Calculated properties

compound  symmetry  theory  result
Cr$_2$VC$_2$  Cmcm, No. 63  DFT (r2SCAN)  distance between the nearest vanadium and carbon atoms 1.97 Å; distance between the nearest chromium and carbon atoms 2.05 Å
Ba$_3$SiP$_3$  Cmce, No. 64  r2SCAN+rVV10  distance between the nearest silicon and phosphorus atoms 2.28 Å; distance between the nearest barium and phosphorus atoms 3.19 Å
BaYNi2P2  P-3m1  DFT (r2SCAN)  distance between the nearest nickel and phosphorus atoms 2.27 Å; distance between the nearest yttrium and phosphorus atoms 2.95 Å; distance between the nearest barium and nickel atoms 3.31 Å
SnAuPdRh  F$\bar{4}$3m, No. 216  DFT (r2SCAN)  distance between the nearest palladium and gold atoms 2.77 Å; distance between the nearest rhodium and tin atoms 2.77 Å
InSn3Bi  P21/m  r2SCAN+rVV10  distance between the nearest tin and bismuth atoms 3.04 Å; distance between the nearest indium and tin atoms 3.11 Å; closest Sn–Sn contact distance 3.16 Å
InPd$_6$Mn  P4/mmm, No. 123  DFT (r2SCAN)  distance between the nearest manganese and palladium atoms 2.75 Å; closest Pd–Pd contact distance 2.75 Å; distance between the nearest palladium and indium atoms 2.79 Å
Ta$_2$Na$_2$SeS$_3$  P3m1, No. 156  DFT (r2SCAN)  distance between the nearest tantalum and sulfur atoms 2.50 Å; distance between the nearest tantalum and selenium atoms 2.60 Å; distance between the nearest sodium and sulfur atoms 2.79 Å
C$_{19}$H$_{17}$NS  P$\bar{1}$, No. 2  r2SCAN+rVV10  distance between the nearest carbon and hydrogen atoms 1.08 Å; distance between the nearest carbon and nitrogen atoms 1.33 Å; distance between the nearest hydrogen and sulfur atoms 1.35 Å; closest C–C contact distance 1.39 Å
Ni$_2$Fe$_3$  P4/mmm, No. 123  DFT (r2SCAN)  closest Fe–Fe contact distance 2.50 Å; distance between the nearest iron and nickel atoms 2.50 Å; closest Ni–Ni contact distance 2.50 Å
Al$_2$Zn$_9$La  I4$_1$/amd, No. 141  DFT (r2SCAN)  closest Zn–Zn contact distance 2.58 Å; distance between the nearest zinc and aluminum atoms 2.61 Å; distance between the nearest lanthanum and zinc atoms 3.30 Å
Ir$_3$U$_3$Sb$_4$  I$\bar{4}$3d, No. 220  DFT (r2SCAN)  distance between the nearest iridium and antimony atoms 2.71 Å; distance between the nearest uranium and iridium atoms 2.96 Å
Cd$_2$SrCs$_2$Te$_4$  C2/m, No. 12  r2SCAN+rVV10  distance between the nearest cadmium and tellurium atoms 2.77 Å; distance between the nearest strontium and tellurium atoms 3.30 Å; distance between the nearest cesium and tellurium atoms 3.86 Å
NaBaScB$_2$O$_6$  R$\bar{3}$, No. 148  DFT (r2SCAN)  distance between the nearest boron and oxygen atoms 1.37 Å; distance between the nearest scandium and oxygen atoms 2.09 Å; distance between the nearest sodium and oxygen atoms 2.39 Å; distance between the nearest barium and oxygen atoms 2.78 Å
InPt$_6$Pd$_5$  Immm, No. 71  DFT (r2SCAN)  distance between the nearest palladium and indium atoms 2.76 Å; closest Pt–Pt contact distance 2.76 Å; distance between the nearest palladium and platinum atoms 2.77 Å
Pd4SnGe3  Pm  DFT (r2SCAN)  distance between the nearest palladium and germanium atoms 2.50 Å; distance between the nearest palladium and tin atoms 2.65 Å
SrY2S4  Cmcm  r2SCAN+rVV10  distance between the nearest yttrium and sulfur atoms 2.65 Å; distance between the nearest strontium and sulfur atoms 2.90 Å
CaGeO$_4$H$_2$  Cc, No. 9  DFT (r2SCAN)  distance between the nearest oxygen and hydrogen atoms 1.01 Å; distance between the nearest germanium and oxygen atoms 1.73 Å; distance between the nearest calcium and oxygen atoms 2.33 Å
Zn$_2$Mg$_6$Sr  P4/mmm, No. 123  DFT (r2SCAN)  closest Zn–Zn contact distance 2.52 Å; distance between the nearest magnesium and zinc atoms 2.81 Å; closest Mg–Mg contact distance 3.17 Å; distance between the nearest strontium and zinc atoms 3.44 Å
Hg$_2$Rb$_2$Te$_2$S  C2/m, No. 12  r2SCAN+rVV10  distance between the nearest mercury and sulfur atoms 2.51 Å; distance between the nearest mercury and tellurium atoms 2.82 Å; distance between the nearest rubidium and sulfur atoms 3.23 Å
ZnGaAl14  Amm2  DFT (r2SCAN)  closest Al–Al contact distance 2.81 Å; distance between the nearest gallium and aluminum atoms 2.81 Å; distance between the nearest zinc and aluminum atoms 2.82 Å
PuO$_2$Cl$_2$  Pnma, No. 62  DFT (r2SCAN)  distance between the nearest plutonium and oxygen atoms 1.71 Å; distance between the nearest plutonium and chlorine atoms 2.73 Å
TcLiRbBr$_6$  P$\bar{3}$1c, No. 163  r2SCAN+rVV10  distance between the nearest technetium and bromine atoms 2.52 Å; distance between the nearest lithium and bromine atoms 2.68 Å; distance between the nearest rubidium and bromine atoms 3.37 Å
MoZnF$_6$  P$\bar{3}$1c, No. 163  r2SCAN+U  distance between the nearest molybdenum and fluorine atoms 1.97 Å; distance between the nearest zinc and fluorine atoms 2.02 Å
Zn$_5$La$_4$Ca  P4/mmm, No. 123  DFT (r2SCAN)  distance between the nearest calcium and zinc atoms 3.22 Å; distance between the nearest lanthanum and zinc atoms 3.23 Å